Calculated properties

Fm-3m Cu(100) on Pm-3n Mo3Si(100) / r²SCAN+rVV10 / interfacial work of separation 3.86 J/m² / minimum interfacial distance 2.43 Å / Φ(Cu) − Φ(Mo₃Si) -0.0346 eV
orthorhombic Ni₂Si(001) contact on tetragonal InGaSb₂(112) [zincblende (110)] / r²SCAN+rVV10 with HSE06 band edges (remark: this method failed a lab check: a barrier's change between two metals on one substrate) / n-type barrier height -0.109 eV / p-type barrier height 0.222 eV
trigonal Ba₅Nb₄O₁₅(0001)/cubic Cu₂O(111) / r²SCAN+rVV10 / interfacial work of separation 1.06 J/m² / minimum interfacial distance 1.88 Å / dipole-induced potential shift at the interface -2.29 eV
MgCl₂/PdSe₂ vdW heterojunction / r²SCAN+rVV10 with HSE06 band edges / conduction band offset ΔE_c (positive if lower in PdSe₂) 1.94 eV
tetragonal Pa(110)/orthorhombic LaBO₃(011) / r²SCAN+rVV10 / minimum interfacial distance 2.44 Å / dipole-induced potential shift at the interface 2.83 eV
rhombohedral TeO₃(011̄2)/monoclinic BiVO₄(010) / r²SCAN+rVV10 / interfacial work of separation 1.97 J/m² / minimum interfacial distance 1.94 Å / dipole-induced potential shift at the interface 2.01 eV
cubic LiTl(110)/cubic BeS(110) / r²SCAN+rVV10 / minimum interfacial distance 2.32 Å / dipole-induced potential shift at the interface -0.993 eV
cubic KCl(100) on top of cubic GeTe(100) / r²SCAN+rVV10 with HSE06 band edges / valence band offset ΔE_v (positive if lower in GeTe) -3.40 eV / conduction band offset ΔE_c (positive if lower in GeTe) 2.92 eV
I4122 CdAs2(100) on Pmc21 ScAlN2(010) [wurtzite (10-10)], fit 2 / r²SCAN+rVV10 / interfacial work of separation 1.20 J/m² / minimum interfacial distance 2.17 Å / dipole-induced potential shift at the interface 1.46 eV
Fm-3m Ag(111) on Fd-3m Mg2GeO4(111) / r²SCAN+rVV10 with HSE06 band edges (remark: this method failed a lab check: a barrier's change between two metals on one substrate) / n-type barrier height 0.532 eV / p-type barrier height 4.72 eV
tetragonal In(101)/tetragonal PbTiO₃(100) / r²SCAN+rVV10 (remark: this method failed a lab check: work of separation) / interfacial work of separation 0.651 J/m²
cubic HoRh(100) contact on monoclinic Bi₂Ti₄O₁₁(100) / r²SCAN+rVV10 with HSE06 band edges (remark: this method failed a lab check: a barrier's change between two metals on one substrate; 4f levels left out) / n-type barrier height 0.280 eV / p-type barrier height 3.28 eV
cubic Au(100) contact on cubic FeSi(100) / r²SCAN+rVV10 with HSE06 band edges (remark: this method failed a lab check: a barrier's change between two metals on one substrate) / n-type barrier height 0.794 eV / p-type barrier height 0.662 eV
Tl3Ir on amorphous Al2O3 / r²SCAN with HSE06 band edges (remark: a learned potential made the glass; doubtful) / p-type barrier height 4.65 eV
CaLa₅Te₈ (space group I4̄, No. 82) / r²SCAN / bulk modulus 49 GPa
trigonal CaZn₂P₂(101̄1)/cubic Xe(111) / r²SCAN+rVV10 / interfacial work of separation 0.196 J/m² / minimum interfacial distance 3.59 Å / dipole-induced potential shift at the interface 0.383 eV
hexagonal Zr(101̄0)/trigonal BaMg₂As₂(101̄1), coincidence cell 3 / r²SCAN+rVV10 / minimum interfacial distance 2.78 Å / dipole-induced potential shift at the interface 1.41 eV
tetragonal CaMoO₄(101)/cubic Si(111), coincidence cell 4 / r²SCAN+rVV10 / minimum interfacial distance 1.70 Å
Fm-3m ZrB12(100) on Fm-3m Al(100), fit 2 / r²SCAN+rVV10 / interfacial work of separation 3.02 J/m² / minimum interfacial distance 2.14 Å / Φ(ZrB₁₂) − Φ(Al) 0.337 eV
I-42d CaGeN2(001) on P-4m2 Ga2AsP(001) [zincblende (100)] / r²SCAN+rVV10 / interfacial work of separation 1.77 J/m² / minimum interfacial distance 1.85 Å / dipole-induced potential shift at the interface -0.857 eV
Zn0.875Cd0.125Se/Zn0.75Cd0.1875Mg0.0625S0.375Se0.625 on Zn0.875Cd0.125Se(001) / HSE06 with spin–orbit coupling / conduction band offset ΔE_c (positive if lower in Zn₀.₈₇₅Cd₀.₁₂₅Se) -0.00813 eV / valence band offset ΔE_v (positive if lower in Zn₀.₇₅Cd₀.₁₈₇₅Mg₀.₀₆₂₅S₀.₃₇₅Se₀.₆₂₅) 0.210 eV / computed bandgap of Zn₀.₈₇₅Cd₀.₁₂₅Se 2.14 eV / computed bandgap of Zn₀.₇₅Cd₀.₁₈₇₅Mg₀.₀₆₂₅S₀.₃₇₅Se₀.₆₂₅ 2.34 eV
cubic NbN(100)/cubic AgSbF₆(100), coincidence cell 2 / r²SCAN+rVV10 (remark: this method failed a lab check: work of separation) / interfacial work of separation 2.15 J/m²
cubic PrCd(100)/tetragonal KN₃(001) / r²SCAN+rVV10 (remark: this method failed a lab check: work of separation) / interfacial work of separation 1.60 J/m²
cubic CdSe(110) on top of cubic InAs(110) / r²SCAN+rVV10 with HSE06 band edges / valence band offset ΔE_v (positive if lower in InAs) -0.807 eV / conduction band offset ΔE_c (positive if lower in InAs) 0.293 eV